Task: estimate the hybrid DFT (HSE06) result for SrVSe3 (space group P21).
Answer: calculated least direct gap 0.98 eV

Q: What does hybrid DFT (HSE06) give for zinc tetracyanidoborate (space group P-3m1)?
A: The calculated least direct gap is 7.50 eV.

Q: What does DFT (PBEsol) give for Zr3SnO8 (space group P-43m)?
A: The calculated least direct gap is 4.06 eV and the calculated band gap with spin-orbit coupling is 4.00 eV.

Q: What does hybrid DFT (HSE06) give for SrLa2O4 (space group Fd-3m)?
A: The calculated least direct gap is 5.16 eV, the density is 5.23 g/cm³ and the energy above competing phases is 61 meV/atom.

Task: estimate the r2SCANh result for Ge3TeSe2 (space group P3m1).
Answer: calculated least direct gap 1.12 eV, density 5.53 g/cm³ and energy above competing phases 91 meV/atom

Q: What does hybrid DFT (HSE06) give for BaCaSi (space group Pnma)?
A: The calculated least direct gap is 0.66 eV, the density is 3.43 g/cm³ and the energy above competing phases is -42 meV/atom.

Task: estimate the hybrid DFT (HSE06) result for Rb2Mg2S3 (space group C2/m).
Answer: calculated least direct gap 3.38 eV, density 2.68 g/cm³ and energy above competing phases 15 meV/atom

Q: What does hybrid DFT (HSE06) give for Ca6ZrO8 (space group Fm-3m)?
A: The calculated least direct gap is 5.78 eV, the density is 3.51 g/cm³ and the energy above competing phases is 6 meV/atom.

Task: estimate the r2SCANh result for ZnWN2 (space group P63mc).
Answer: calculated least direct gap 1.95 eV, calculated band gap with spin-orbit coupling 0.40 eV, density 10.99 g/cm³ and energy above competing phases 4 meV/atom

Task: estimate the HSEsol result for pyrite-type zinc diselenide.
Answer: calculated least direct gap 1.89 eV, density 6.11 g/cm³ and energy above competing phases 104 meV/atom

Q: What does PBE0 give for aluminium arsenite (space group Pnma)?
A: The calculated least direct gap is 5.75 eV, the density is 5.08 g/cm³ and the energy above competing phases is 275 meV/atom.

Q: What does hybrid DFT (HSE06) give for reedmergnerite (NaSi3BO8)?
A: The calculated least direct gap is 7.28 eV.